Ca2Mg2Au4AlGa (space group C222) was studied in PET-OMat-S (machine-learned potential), where its enthalpy of formation equals -0.6 eV atom⁻¹.
Ta2Au3 (space group P4/nmm) was studied in vdW-DF2, where its enthalpy of formation equals 0.1 eV atom⁻¹.
CaMgGe (space group #194) was studied in HSE06 hybrid DFT, where its enthalpy of formation equals -0.5 eV atom⁻¹.
Within r2SCAN+rVV10, Na2AgCl3 (space group #71) is found to have an enthalpy of formation of -1.6 eV atom⁻¹.
Within HSE06 hybrid DFT, CuAlF4 (space group #82) (remark: doubtful: it relaxed to a cell whose proportions differ from the given one's by over 8%) is found to have an enthalpy of formation of -2.7 eV atom⁻¹.
Within DFT (PBEsol), Hg3Se2Te (space group #44) is found to have an enthalpy of formation of -0.2 eV atom⁻¹.
Ti5TaAl2C4 (space group #164) was studied in r2SCAN+rVV10, where its enthalpy of formation equals -0.9 eV atom⁻¹.
YSO (space group #64) was studied in r2SCAN meta-GGA, where its enthalpy of formation equals -2.9 eV atom⁻¹.
Ti3S (space group R-3c) was studied in r2SCAN+rVV10 (remark: doubtful: it includes the strain energy of another functional's geometry), where its enthalpy of formation equals -0.7 eV atom⁻¹.
Within DFT (PBEsol), MgSc2Zr (space group #123) is found to have an enthalpy of formation of 0.0 eV atom⁻¹.
Cr3Co6InGa2 (space group #71) was studied in SevenNet-0 (machine-learned potential), where its enthalpy of formation equals -0.1 eV atom⁻¹.
Within WC, Sc2GaN3 (space group #11) (remark: doubtful: it includes the strain energy of another functional's geometry) is found to have an enthalpy of formation of -1.6 eV atom⁻¹.
MgSiN2 (space group #166) was studied in vdW-DF2, where its enthalpy of formation equals -0.6 eV atom⁻¹.
Sc3Ir2Ga (space group #123) was studied in LAK, where its enthalpy of formation equals -1.0 eV atom⁻¹.
Within RPA@r2SCAN, CuPO2 (space group #122) is found to have an enthalpy of formation of -0.3 eV atom⁻¹.
Within LAK, BaCu2GeS3Se (space group P1) (remark: doubtful: it includes the strain energy of another functional's geometry) is found to have an enthalpy of formation of -0.9 eV atom⁻¹.
YAt3 (space group #63) was studied in r2SCAN+D3(BJ)-ATM (remark: doubtful: it includes the strain energy of another functional's geometry), where its enthalpy of formation equals -1.6 eV atom⁻¹.
SrPbAlTaO6 (space group F-43m) was studied in DFT (PBEsol), where its enthalpy of formation equals -2.8 eV atom⁻¹.
Within optB86b-vdW, BaZnIn3 (space group #119) is found to have an enthalpy of formation of -0.3 eV atom⁻¹.
Within DFT-LDA, Al2SSe2 (space group #44) is found to have an enthalpy of formation of -0.9 eV atom⁻¹.
Within HSE06 hybrid DFT, BaZnGa2Al (space group #119) (remark: doubtful: it includes the strain energy of another functional's geometry) is found to have an enthalpy of formation of -0.4 eV atom⁻¹.
Within DFT (PBEsol), LaAlS2 (space group #31) is found to have an enthalpy of formation of -1.5 eV atom⁻¹.
Within r2SCAN meta-GGA, Ta3NbRe2 (space group P4/mmm) is found to have an enthalpy of formation of -0.4 eV atom⁻¹.
TaV3O10 (space group #1) was studied in DFT (PBEsol), where its enthalpy of formation equals -2.4 eV atom⁻¹.
Within MS2, PdAlO2 (space group #194) (remark: doubtful: it includes the strain energy of another functional's geometry) is found to have an enthalpy of formation of -2.1 eV atom⁻¹.
Within AM05, La3Al (space group #139) is found to have an enthalpy of formation of -0.2 eV atom⁻¹.
Within WC, Cd5HgSSe5 (space group #146) is found to have an enthalpy of formation of -0.5 eV atom⁻¹.
Na2ZnSiS4 (space group #82) was studied in optB88-vdW, where its enthalpy of formation equals -1.1 eV atom⁻¹.
Within optPBE-vdW, CoNi2In2 (space group #156) is found to have an enthalpy of formation of 0.1 eV atom⁻¹.
Mg3ZnGe2O8 (space group #8) was studied in DFT (PBEsol), where its enthalpy of formation equals -2.1 eV atom⁻¹.
Within optB86b-vdW, Ba2Ac2O4IBr (space group #38) is found to have an enthalpy of formation of -3.1 eV atom⁻¹.
Within PET-OMat-S (machine-learned potential), TaRu2RhAl2 (space group P4mm) is found to have an enthalpy of formation of -0.7 eV atom⁻¹.